According to DD-RSH-CAM, As<sub>i</sub> in 4H-carborundum (remark: a lower state may be missing; the guest may have taken a host atom's site; this method missed its lab check on levels) has a photoluminescence linewidth at room temperature for recombination of a conduction-band electron with the defect in charge state +2 of 0.50 eV.